1. a shorted capacitor of polar (Pca21) Hf0.5Zr0.5O2 (001) between W(110) electrodes, 8 cation planes thick, ordered alloy, bcc W strained to fit the film, abrupt single-domain model, polarization counted from cubic fluorite, with 1/2 O removed and 1/2 F added for each outermost cation at its top interface, polarized away from the top interface, planes counted from the interface that the polarization points away from: r2SCAN+rVV10 (remark: not checked against measurements) g(EF) for cation layer 7 0.0083 per eV per cation, g(EF) for cation layer 8 0.21 per eV per cation